First-principles data

compound	symmetry	system	functional	remark	isotropic hyperfine constant a(²⁹Si) [MHz]	A_dip(²⁹Si) (A∥ = A_iso + 2A_dip) [MHz]
4H-SiC	-	Be replacing C (BeC), 4H polytype, charge -1, spin 1/2, on the quasi-cubic site of C, about Cs symmetry, nucleus: Si with 4 C at 1.88 to 1.90 Å, 4.76 Å from the atom with the most spin, mean of 2 alike	DD-PBE0 on HSE06 geometries	rough, as it's sensitive to the k-mesh; the isotropic part lacks core polarization	-3.53	-2.76
zircon-type HfSiO4	-	Sb replacing Hf (SbHf), charge 0, spin 1/2, about D2d symmetry, nucleus: Si with 4 O at 1.62 to 1.63 Å, 3.63 Å from the atom with the most spin, mean of 4 alike	r²SCAN on HSE06 geometries	this charge is never the stable one; the isotropic part lacks core polarization	-14.2	-1.61
diamond cubic Si	Fd-3m	Au on Si's site next to Sn on Si's site, charge +1, spin 1, about C3v symmetry, nucleus: Si with 4 Si at 2.36 to 2.37 Å, 5.73 Å from the atom with the most spin, mean of 3 alike	HSE06	the ground state is unsure; the isotropic part lacks core polarization	-5.80	-1.69